Formula; Symmetry; Case; Functional; Remark; Result
SrInZn₂Ga; Imm2, orthorhombic; -; PET-OMAD-S (machine-learned potential); -; minimum optical phonon frequency ω_min at the Γ point (imaginary modes negative) 76.25 cm⁻¹
lanthanum oxyselenide; P-3m1, trigonal; at 2 GPa; DFT (PBEsol); -; "minimum optical phonon frequency ω_min at the Γ point (imaginary modes negative) 107.4 cm⁻¹; average lattice thermal conductivity at room temperature 12.96 W/mK; basal-plane (⊥ c) lattice thermal conductivity at room temperature 13.63 W/mK; lattice contribution to the c-axis thermal conductivity at room temperature 11.62 W/mK; isotropic average of the lattice thermal conductivity tensor at room temperature in the absence of isotopic disorder 13.26 W/mK"
ScRhPt₂; P4/mmm, tetragonal; under uniaxial strain of +1% in the [100] direction; DFT (PBEsol); -; minimum optical phonon frequency ω_min at the Γ point (imaginary modes negative) 121.8 cm⁻¹
Hf₂TiSe₄Te₂; P3m1, trigonal; +2.25% [11-20]/[0001] shear strain; r²SCAN+D3(BJ); -; minimum optical phonon frequency ω_min at the Γ point (imaginary modes negative) 15.60 cm⁻¹
BeZn₅Se₆; P3m1, trigonal; -; r2SCAN meta-GGA; -; "minimum optical phonon frequency ω_min at the Γ point (imaginary modes negative) 34.78 cm⁻¹; average lattice thermal conductivity at room temperature 13.84 W/mK; basal-plane (⊥ c) lattice thermal conductivity at room temperature 14.99 W/mK; isotropic average of the lattice thermal conductivity tensor at room temperature in the absence of isotopic disorder 14.51 W/mK"
SrBi₂O₆; P-31m, trigonal; +4.5% (10-10) biaxial strain, out-of-plane dimension fixed; PET-MAD-S 1.6 (machine-learned potential); -; minimum optical phonon frequency ω_min at the Γ point (imaginary modes negative) 79.36 cm⁻¹
Mn2Sb; P4/nmm; -; r2SCAN meta-GGA; "not the ground state; doubtful"; minimum optical phonon frequency ω_min at the Γ point (imaginary modes negative) 75.28 cm⁻¹
KRhF₆; R-3, rhombohedral; at 10 GPa; DFT (PBEsol); -; minimum optical phonon frequency ω_min at the Γ point (imaginary modes negative) 157.8 cm⁻¹
Sc₂H₂ClBr₃; P3m1, trigonal; -; HSE06+D3; -; minimum optical phonon frequency ω_min at the Γ point (imaginary modes negative) 15.80 cm⁻¹
Be₂ZnCdTe₄; Pm, monoclinic; -; r2SCAN meta-GGA; -; "minimum optical phonon frequency ω_min at the Γ point (imaginary modes negative) 42.79 cm⁻¹; mean electronic dielectric constant ε_∞ 7.361; direction-averaged n(0) 2.713"
tetragonal copper(I) tetraiodomercurate(II); -; under uniaxial strain of -1.5% in the [001] direction; GFN1-xTB (tight binding); -; minimum optical phonon frequency ω_min at the Γ point (imaginary modes negative) 55.28 cm⁻¹
Zr₄AgGa; I422, tetragonal; under uniaxial strain of -2.4% in the [100] direction, other dimensions fixed; MACE-MPA-0 (machine-learned potential); -; minimum optical phonon frequency ω_min at the Γ point (imaginary modes negative) 57.55 cm⁻¹